DFT results

ReSTe (space group R3m), free-standing 2D crystal, 2 layers by rev-vdW-DF2 (remark: doubtful) → work function 4.59 eV
MgZnSi2N4 (space group Pc), neutral Zn(Mg) defect, 32-atom cell, from the pure elements by LDA (remark: doubtful: it includes the strain energy of another functional's geometry) → defect formation energy 1.56 eV
SnGeSeTe (space group R3m), (11-20) slab, 8.4 Å film by GGA-PBEsol → calculated smallest direct gap 0.685 eV
TiSiCO6 (space group P2) by GGA-PBE → calculated band gap 3.65 eV
CaZn2P2 (space group C2/m), Si(P) defect, under +1.5% of biaxial strain in the (11-20) plane, 25% Si by GGA-PBEsol → lattice constant a 7.009 Å, lattice constant b 3.953 Å, lattice constant c 6.833 Å, mean distance from the doped site to its 4 nearest neighbours 2.462 Å, change in volume per atom -0.144 %
Pt6Li6Zn2SnGe (space group Fmm2) by GGA-PBEsol (remark: doubtful: it includes the strain energy of another functional's geometry) → energy of mixing from Pt3Li3ZnSn and Pt3Li3ZnGe in the Pmm2 structure 0.439 meV/atom
HfSnS2Se2, free-standing 2D crystal by GGA-PBE (remark: doubtful) → work function 5.89 eV
Ta2W3 (space group Fmmm) by GGA-PBEsol → lattice constant a 3.177 Å, lattice constant b 4.554 Å, lattice constant c 22.59 Å, density 18.57 g/cm³, mean distance to the nearest neighbour 2.730 Å, shortest distance between two atoms 2.703 Å
zincblende zinc oxide, neutral H(i) defect, 32-atom cell by GGA-PBE → largest shift of a host atom 0.422 Å
GeSiN2O (space group P21), (100) surface, 9.6 Å film by GGA-PBEsol → ionization energy 6.82 eV
In2GaAlP4 (space group P3m1), Sn(Al) defect, 1 in 4 by LDA (remark: doubtful) → calculated widest gap near the Fermi level 0.363 eV; vs experiment: undoped Al0.25Ga0.25In0.5P (alloy, F-43m): band gap 2.25 eV (disordered alloy, at direct-indirect crossover composition)
Cs2Rb2Cl3Br (space group Pmm2), under +0.8% of biaxial strain in the (100) plane ({110} on the underlying tetragonal axes) by HSE06+D3(BJ) → calculated widest gap near the Fermi level 5.789 eV, calculated gap between filled and empty levels 5.789 eV
Mo (space group Im-3m), (111) surface, 5.4 Å film by GGA-PBEsol → surface energy 3.42 J/m2; vs experiment: Mo (Im-3m): mean surface energy 1.96 J/m² (solid-vapor, at the melting point)
SnSiGeC3 (space group Cm) by TPSS (remark: doubtful: it includes the strain energy of another functional's geometry) → energy of mixing from SnSi2C3 and SnGe2C3 in the P3m1 structure -2.963 meV/atom
B6N3AsP2 (space group Cm) by GGA-PBEsol → lattice constant a 15.19 Å, lattice constant b 2.894 Å, lattice constant c 4.823 Å
FeCoNi (space group I4mm), (100) slab, 4.9 Å film by WC → net moment 1.71 μB/atom
In5PAs4 (space group I-4), (100) slab, 19.1 Å film by GGA-PBEsol → surface energy 0.79 J/m2
WC-type niobium nitride, (11-20) slab, 7.4 Å film by GGA-PBE → work function 4.07 eV; vs experiment: NbN (phase not stated): work function 3.92 eV
K2MgCl4 (space group I4/mmm), (100) slab, 4.9 Å film by HSE06@PBE → calculated smallest direct gap 6.370 eV
YSc2InN4 (space group I4/mmm), (100) slab, 11.6 Å film by GGA-PBEsol → ionization energy 3.82 eV
In2SeS (space group P3m1), free-standing 2D crystal, 1 layer by revPBE+D3(BJ) → calculated smallest direct gap 1.868 eV
ZnInAlO4 (space group R3m), (11-20) slab, 4.9 Å film by r2SCAN+D3(BJ) → electron affinity 4.07 eV
B20 PtGa, (001) slab, 9.9 Å film by LDA (remark: doubtful: it includes the strain energy of another functional's geometry) → surface energy 1.38 J/m2
LaScAl2O6 (space group P-3m1) by optB88-vdW → calculated band gap 3.59 eV